DFT results

| compound | symmetry | system | theory | result |
|---|---|---|---|---|
| RuGe2 | P4/mmm | at the lattice parameters of RuSi2 | DFT-PBEsol | density of states within about 0.2 eV of the Fermi level 0.310 states/eV per atom; shear modulus (Hill average) 75.49 GPa; Young's modulus (Hill average) 206.1 GPa; elastic constant C11 417.6 GPa; elastic constant C12 127.9 GPa; elastic constant C13 174.3 GPa |
| NbZn2Ge | P4/mmm | - | DFT-PBEsol | elastic Debye temperature 335.8 K |
| Nb3Al2Mo4 | P-3m1 | -3% [1-100] uniaxial strain | DFT (r2SCAN) | mean transverse strain 1.073 % |
| Te2Se | P6_3mc | initialized in the P63mc phase | rev-vdW-DF2 | calculated band gap 0.27 eV |
| Co2Pd6Ni | Fmmm | - | MACE-MPA-0 (machine-learned potential) | volume 14.1 Å³ per atom |
| TiNi4Sn3 | I4/mmm | - | DFT-PBEsol | formation energy -0.27 eV per atom |
| HfZrTi2Se2Te6 | Pm | - | MVS | density of states within about 0.4 eV of the Fermi level 0.345 states/eV per atom |
| C12H10Cl2HgN2O4 | P-1 | at p = 2 GPa | mTASK | calculated band gap 3.06 eV |
| wurtzite-derived Mg2PN3 | - | (100) in-plane biaxial strain of +1.2% | hybrid DFT (HSE06) | calculated smallest direct gap 5.803 eV; hole mass (harmonic mean over directions) 1.114 m_e; energy relative to the unstrained cell 2.821 meV/atom; mean in-plane stress, positive in tension 3.656 GPa |
| Sr3ZrTi2O9 | P-3m1 | at the lattice parameters of Ba3ZrTi2O9 | evGW0@r2SCAN | calculated band gap 4.14 eV |
| MnFe5PtCo | Amm2 | at p = 2.5 GPa | DFT-PBEsol | magnetic moment 2.21 μB per atom |
| GeSb2S4 | R3m | - | rev-vdW-DF2 | volume 23.3 Å³ per atom |
| Hf6Bi2P | P-62m | at the lattice parameters of Ti6Bi2P | DFT (r2SCAN) | reflectance at 589 nm 53.74 %; refractive index at 589 nm 4.091; extinction coefficient at 589 nm 3.075; refractive index at 193 nm 2.003; extinction coefficient at 193 nm 1.996 |
| HfPtNi4 | F-43m | - | MS0 | density of states within about 0.2 eV of the Fermi level 0.819 states/eV per atom |
| Ge3SeTe2 | Pmmn | (100) in-plane biaxial strain of +2% | HSE12 | calculated smallest direct gap 0.988 eV |
| C4H6N2S2Ge | Pmmn | - | DD-r2SCANH | calculated band gap 6.45 eV |